When tricarbonyl(trimethylenemethane)ruthenium adsorbed on a full inhibitor layer of 1-hexyne (bound by BuCCH → C6H9* + ½ H2; 6.3 per nm²), less one molecule per cell, on bare (0001) face of ruthenium (1.57 nm² cell) is calculated with r²SCAN+rVV10 (remark: not checked against measurements), the molecular adsorption energy (negative if bound) is -0.44 eV. We ran optB88-vdW//r²SCAN+rVV10 on (1-ethyl-1,4-cyclohexadiene)(ethylbenzene)ruthenium adsorbed on bare (110) face of molybdenum (1.12 nm² cell) (remark: not checked against measurements; crowded by its periodic images; the adsorbed molecule has a nearly broken bond) and found that its molecular adsorption energy (negative if bound) is -4.03 eV. When (1-ethyl-1,4-cyclohexadiene)(ethylbenzene)ruthenium adsorbed on a full inhibitor layer of acetic acid (bound by AcOH + OH* → C2H3O2* + H2O; 3.4 per nm²), less one molecule per cell, on amorphous SiO2 with 4.1 OH per 100 Å² of surface (1.45 nm² cell) is calculated with rev-vdW-DF2//r²SCAN+rVV10 (remark: not checked against measurements; crowded by its periodic images; one patch of a glass that a learned potential made; the slab has a lower form), the molecular adsorption energy (negative if bound) is -0.75 eV. We ran rev-vdW-DF2//r²SCAN+rVV10 on MoCl5 adsorbed on a full inhibitor layer of benzenethiol (bound by PhSH → C6H5* + S* + ½ H2; 2.0 per nm²) on bare W(110) (1.48 nm² cell) (remark: not checked against measurements; the inhibitors move aside, over an unknown barrier) and found that its molecular adsorption energy (negative if bound) is -1.83 eV. We ran HSE06-D3(BJ)//r²SCAN+rVV10 on p-toluidine adsorbed on a-Si3N4 surface bearing 4.3 NH2 groups and 4.3 NH groups per nm² (1.16 nm² cell) (remark: not checked against measurements; one patch of a glass that a learned potential made; the slab has a lower form) and found that its molecular adsorption energy (negative if bound) is -1.00 eV. When bis(cyclopentadienyl)dimethylhafnium adsorbed on a full inhibitor layer of aniline (bound by aniline + OH* → C6H6N* + H2O; 4.2 per nm²) on amorphous HfO2 with 6.7 OH per nm² (1.19 nm² cell) is calculated with r²SCAN+rVV10 (remark: not checked against measurements; one patch of a glass that a learned potential made), the molecular adsorption energy (negative if bound) is -0.67 eV. When bis(cyclopentadienyl)dihydridomolybdenum adsorbed on clean (001) surface of C54-type TiSi2 (1.57 nm² cell) is calculated with rev-vdW-DF2//r²SCAN+rVV10 (remark: not checked against measurements; the adsorbed molecule has a nearly broken bond; the slab has a lower form), the molecular adsorption energy (negative if bound) is -2.05 eV. When MoOF4 adsorbed on a full inhibitor layer of (dimethylamino)trimethylsilane (bound by SiMe3(NMe2) + H* → SiC3H9* + C2H7N; 2.7 per nm²) on amorphous Al2O3 with 7.2 OH per 100 Å² of surface (1.11 nm² cell) is calculated with rev-vdW-DF2//r²SCAN+rVV10 (remark: not checked against measurements; one patch of a glass that a learned potential made; the slab has a lower form), the molecular adsorption energy (negative if bound) is -0.44 eV.